[rev-vdW-DF2] alpha-SnO, P4/nmm before relaxation: energy relative to the Cmce (form 1) structure = -118.7 meV/atom